DFT results

With r2SCAN, we obtain for the (10$\bar{1}$0) surface plane of Ga$_{2}$GeMn$_{2}$ [P$\bar{3}$m1] (10.6 Å film) (remark: doubtful) a γ$_{surf}$ of 1.18 J/m2.
With PBEsol, we obtain for the (001) surface plane of GeK$_{2}$MgSe$_{4}$ [I$\bar{4}$2m] (10.0 Å film) a γ$_{surf}$ of 0.77 J/m2.
Calculations on the (10$\bar{1}$0) surface plane of LaP$_{2}$Sc [R$\bar{3}$m] (11.5 Å film) with r2SCAN (remark: doubtful: it includes the strain energy of another functional's geometry) yield a γ$_{surf}$ of 1.68 J/m2.
With MACE-MPA-0 (machine-learned potential), we obtain for the (010) surface of RhNbO4 [P2/c] (11.4 Å film) a γ$_{surf}$ of 0.96 J/m2.
With r2SCAN, we obtain for the (110) surface plane of Ag$_{3}$Cu$_{2}$ [P4mm] (8.1 Å film) a γ$_{surf}$ of 1.17 J/m2.
Calculations on the (010) surface of Al2GaPAs2 [Imm2] (11.9 Å film) with LDA (remark: doubtful: it includes the strain energy of another functional's geometry) yield a γ$_{surf}$ of 0.93 J/m2.
With PET-OMat-S (machine-learned potential), we obtain for the (110) surface plane of InPt$_{2}$Sc$_{3}$ [P4/mmm] (9.3 Å film) a γ$_{surf}$ of 1.04 J/m2.
With MS1, we obtain for the (101) surface plane of AgHf$_{2}$Zn$_{2}$ [P4/mbm] (10.2 Å film) (remark: doubtful: it includes the strain energy of another functional's geometry) a γ$_{surf}$ of 1.92 J/m2.
Calculations on the (001) surface of Sc2Se3 [Fddd] (22.8 Å film) with r²SCAN+D3(BJ) (remark: doubtful: it includes the strain energy of another functional's geometry) yield a γ$_{surf}$ of 0.65 J/m2.
Calculations on the (010) surface plane of O$_{6}$PbSnSr$_{2}$ [P2$_{1}$/c] (8.8 Å film) with r2SCAN yield a γ$_{surf}$ of 1.19 J/m2.
Calculations on the (11$\bar{2}$0) surface plane of AgLaMgPd [R3m] (9.3 Å film) with r²SCAN+rVV10 (remark: doubtful: it includes the strain energy of another functional's geometry) yield a γ$_{surf}$ of 1.15 J/m2.
With MACE-MPA-0 (machine-learned potential), we obtain for the (11$\bar{2}$0) surface plane of GeInN$_{2}$Zr$_{4}$ [P$\bar{6}$m2] (8.1 Å film) a γ$_{surf}$ of 1.55 J/m2.
Calculations on the (010) surface plane of RaS$_{2}$ [C2/c] (7.2 Å film) with HSE06 (remark: doubtful: it includes the strain energy of another functional's geometry) yield a γ$_{surf}$ of 0.60 J/m2.
With r2SCAN, we obtain for the (110) surface plane of MgTiZn$_{2}$ [Fm$\bar{3}$m] (6.7 Å film) a γ$_{surf}$ of 1.33 J/m2.
Calculations on the (110) surface of CsKAgSb [Ama2] (5.1 Å film) with r2SCAN yield a γ$_{surf}$ of 0.34 J/m2.
Calculations on the (001) surface of Hf2TiN2 [C2/m] (22.5 Å film) with r²SCAN+SOC (remark: doubtful: it includes the strain energy of another functional's geometry) yield a γ$_{surf}$ of 2.46 J/m2.
Calculations on the (10-10) surface of Li2IrSi3 [P63/mmc] (4.3 Å film) with HSE12 (remark: doubtful: it includes the strain energy of another functional's geometry) yield a γ$_{surf}$ of 0.99 J/m2.
With PBEsol, we obtain for the (100) surface plane of BaO$_{2}$Zn [Pna2$_{1}$] (15.8 Å film) a γ$_{surf}$ of 0.46 J/m2.
Calculations on the (101) surface plane of Al$_{2}$Ca$_{3}$O$_{6}$ [I4/mmm] (10.8 Å film) with SevenNet-0+D3(BJ) (machine-learned potential) yield a γ$_{surf}$ of 1.23 J/m2.
With r2SCAN, we obtain for the (110) surface plane of Hf$_{4}$MgN$_{5}$ [I4/m] (10.0 Å film) a γ$_{surf}$ of 2.57 J/m2.
Calculations on the (010) surface of YScTe3 [P21/m] (6.3 Å film) with HSE06 yield a γ$_{surf}$ of 0.62 J/m2.
With MACE-MPA-0 (machine-learned potential), we obtain for the (110) surface plane of WZn$_{3}$Zr$_{4}$ [P4/mmm] (9.5 Å film) a γ$_{surf}$ of 1.74 J/m2.
With r²SCAN+SOC, we obtain for the (001) surface plane of Lu$_{2}$Pt [Pnma] (12.7 Å film) (remark: doubtful: it includes the strain energy of another functional's geometry) a γ$_{surf}$ of 1.22 J/m2.
Calculations on the (100) surface plane of CuIr$_{2}$O$_{6}$ [P4$_{2}$/mnm] (6.7 Å film) with SevenNet-l3i5 (machine-learned potential) yield a γ$_{surf}$ of 1.20 J/m2.